Simulation summary

Crystal  Space group  System  Method  Remark  Result
splitting of adsorbed BH$_{2}$N(C(CH$_{3}$)(NCH$_{3}$))(CH$_{3}$) into surface-bound BH$_{2}$ and N,N'-dimethylacetamidinate fragments on the (0001) face of cobalt  -  Me-amd: N,N'-dimethylacetamidinate  RPBE//rev-vdW-DF2  -  saddle-point energy with respect to the gaseous reactant 0.31 eV
interstitial O in amorphous In-Ga-Zn oxide (In:Ga:Zn = 1:1:4)  -  at a site where it rests at charge 0 as a peroxide ion, with O bonded to Zn at 2.00 Å, In at 2.20 Å, and O bonded to Zn at 1.97 Å, Zn at 1.99 Å, Fermi level at the conduction band minimum, against ½O2  r2SCAN meta-GGA  a learned potential made the glass; not checked against measurements, and a related check on crystals missed; a single hole may be bound too weakly; one site in one model; includes a lasting rearrangement of the glass; a lower form of another sort isn't counted  energy of formation for charge state -1 -0.13 eV
ZrB$_{2}$  P6/mmm, #191  substitutional manganese on the zirconium site ($\mathrm{Mn_{Zr}}$), element-rich limits at μ$_{i}$ = μ$_{i}$(pure element) or where a vacancy formation energy reaches zero, other compounds neglected  PBEsol on r²SCAN geometries  not checked against measurements; may not be converged with the cell's size  defect formation energy of dissolved Mn, Zr-rich chemical potentials, bulk Mn reference 3.70 eV; defect formation energy of dissolved Mn, B-rich chemical potentials, bulk Mn reference 0.46 eV
amorphous In-Ga mixed oxide with a molar In-to-Ga ratio of 1:2  -  In atom (bonded to 6 O; 3.98 Å from the defect) at interstitial H (charge -1; as a hydroxyl; nearest metals In at 2.5 Å, In at 2.5 Å, Ga at 2.5 Å, Ga at 2.6 Å and In at 2.6 Å)  r2SCAN meta-GGA  such values missed their lab check, which had only other elements; a learned potential made the glass; metals trap two of the electrons, and in HSE06 such forms are almost never as stable as charge +1  indium-115 quadrupolar coupling C_Q 278 MHz; quadrupole asymmetry parameter η 0.14
In-Ga-Zn oxide (amorphous, 10:1:1 metal atomic ratio)  -  O atom (bonded to 3 In and 1 Zn at 1.99 to 2.49 Å), pristine, quenched model 7  r2SCAN meta-GGA  such values missed their lab check; a learned potential made the glass  C_Q (e²qQ/h) of ¹⁷O 3.80 MHz; quadrupole asymmetry parameter η 0.41
third transition state (TS3) in the aqueous cleavage of the Si-N bond of SiF$_{3}$-NHSi(CH$_{3}$)$_{3}$, a cluster model of SiCN, by F⁻  -  3 further explicit waters, etchant at 1 mol/L, associative path; at this point: 2 H transfers  ωB97M-V/SMD//B3LYP-D4  -  Si-N WBO (bond to leaving group) 0.57; IAO-derived charge of the silicon center 1.95 e; charge of the departing N atom in the intrinsic atomic orbital basis -1.06 e
bare Si(100) p(2×2) surface with tilted dimers  -  surface Si atom (bonded to 3 Si, and to Si of the adsorbate; 0.3 Å below the adsorbate-free surface's top heavy atom; one of 3 alike) beside the adsorbed product of the step SiCl3* → SiCl2* + Cl* (earlier: Si2Cl6 dissociates at its bond to SiCl3; SiCl3 = trichlorosilyl), surface coverage 0.85 nm⁻²  r²SCAN on r²SCAN+rVV10 geometries  the product may have lower forms  initial-state Bader charge of Si (no core hole) 0.14 e; q$_{Bader}$(Si) with the core hole (hole charge included) -1.40 e; range of initial-state Si 2p3/2 core-level shifts among like atoms (max − min) 0.15 eV
NH$_{2}$-, OH- and NH-terminated amorphous Si$_{2}$N$_{2}$O (1.7, 3.4 and 3.4 per nm², respectively)  -  Cl atom (bonded to Hf; one of 4 alike) of intact adsorbed HfCl4, surface coverage 0.85 nm⁻²  r²SCAN ΔSCF on r²SCAN+rVV10 geometries  not checked against measurements; one small patch, and a learned potential made the glass; the surface is metastable, as it has a lower form  chemical shift ΔE$_{b}$ of the chlorine 2p3/2 binding energy relative to chlorine bonded to hafnium in HfCl$_{4}$ vapour -2.50 eV; initial-state contribution to the Cl 2p3/2 core-level shift relative to Cl bonded to Hf in gas-phase HfCl$_{4}$ -1.62 eV; electronic relaxation part of the chlorine 2p3/2 XPS shift, referenced to Cl attached to Hf in HfCl$_{4}$ vapour -0.88 eV
amorphous In-Zn oxide (In:Zn = 1:5)  -  O atom (bonded to 4 Zn; 3.68 Å from the defect) at interstitial H (charge -1; as H on metal; nearest metals Zn at 1.7 Å, Zn at 1.8 Å, Zn at 2.2 Å, Zn at 2.7 Å and Zn at 2.7 Å)  r2SCAN meta-GGA  not checked against measurements; a learned potential made the glass; usually not the lowest form at this charge; without the cell's charged background, about 0.2 eV higher per unit of positive charge; with the core hole its sign may differ  initial-state chemical shift of the O 1s binding energy from its mean in the defect-free film -0.25 eV; defect-induced initial-state shift in the O 1s binding energy of the same atom -0.10 eV
4H-SiC  -  native carbon interstitial next to interstitial fluorine ($\mathrm{C_{i}}$–$\mathrm{F_{i}}$), 4H polytype, charge state -3  r2SCAN meta-GGA  -  QTAIM charge of a single C atom 3.6 Å away from the defect centre -2.71 e; QTAIM charge of a single C atom 3.7 Å away from the defect centre -2.74 e; QTAIM charge of a single C atom 4.1 Å away from the defect centre -2.74 e
substitutional Cu on Mo sites at the (114)[1$\bar{1}$0] symmetric tilt grain boundary of C11b-MoSi$_{2}$  -  A = 0.81 nm² per solute  GGA-PBEsol  not checked against measurements  segregation energy at the most stable site, relative to a substitutional site in bulk MoSi$_{2}$ (negative = favorable segregation) -1.65 eV
Au(111) slab, initially bare, with O surface coverage of 20.6 atoms per square nanometre  -  reaction 1/2 O2(g) → O(surface), 0.87 nm² slab cell  RPBE//r²SCAN+rVV10  r2SCAN+rVV10 missed its lab check; a rebuilt layer, which a real surface needn't reach  avg. reaction energy, zero to current coverage 0.25 eV; coverage-averaged reaction energy, 13.7 nm⁻² → this coverage 0.18 eV
Ta  Im$\bar{3}$m, #229  freestanding nanowire (growth direction [111], diameter 1.97 nm), 48-atom repeat unit, competing spin configuration, largest atomic moment 0.2 μB, sum of moments 0.01 μB  r2SCAN meta-GGA  its moments are unsure  energy difference E − E$_{NM}$ per 48-atom cell -0.018 eV
protolytic elimination of HF from NbF$_{5}$ + PH$_{3}$ to form Nb(PH$_{2}$)F$_{4}$ in the gas phase  -  -  ωB97M-V//ωB97X-D3(BJ)  this method missed its lab check on activation energies; the saddle lies below the separated products  H(TS) − H(separated reactants) at 298 K on the singlet (S = 0) surface 119.2 kJ/mol
In-Ga-Zn oxide (amorphous, 1:1:2 metal atomic ratio)  -  O atom (bonded to 1 In and 3 Zn; 3.11 Å from the defect) at an O vacancy holding two H (charge +2; as one H on metal and a hydroxyl; the missing O was bonded to 1 In, 1 Ga and 2 Zn; nearest metals Zn at 2.0 Å, Zn at 2.0 Å, In at 2.2 Å, Ga at 2.4 Å and Zn at 3.4 Å)  r2SCAN meta-GGA  such values missed their lab check; a learned potential made the glass  C_Q (e²qQ/h) of ¹⁷O 4.21 MHz; quadrupole asymmetry parameter η 0.21
HfZrO4  Pc  Al on Hf's site next to W on Hf's site, an ordered alloy, in its lowest form at each charge  r2SCAN meta-GGA  not checked against measurements  relaxation volume in charge state 0 -6.5 Å^3